DFT results

rev-vdW-DF2 run on the reaction N2H4* → 2 NH2* on Ru(0001) precovered with 5.9 NH per nm², 1.02 nm² cell (remark: this method missed its lab check on clean surfaces' barriers; any barrier to entering the layer is left out) finished: apparent activation energy relative to the gas-phase reactant = -1.00 eV
r²SCAN run on 3C polytype of SiC (F-43m) in which aluminum substitutes for 1.56% of the carbon atoms (7.6×10²⁰ dopants per cm³), neutral dopants in a periodic supercell, undoped r2SCAN lattice parameters, without SOC (remark: not checked against measurements) finished: theoretical mean energy of the lowest majority-spin impurity band in the gap (above the valence band edge) = 0.83 eV, theoretical bottom of the lowest majority-spin impurity band in the gap (above the valence band edge) = 0.67 eV, theoretical top of the lowest majority-spin impurity band in the gap (above the valence band edge) = 1.28 eV, occupancy f of the lowest majority-spin impurity band (IB) in the gap = 100 %, share on Al of the lowest majority-spin impurity band in the gap = 20 %, share on Al's neighbors of the lowest majority-spin impurity band in the gap = 31 %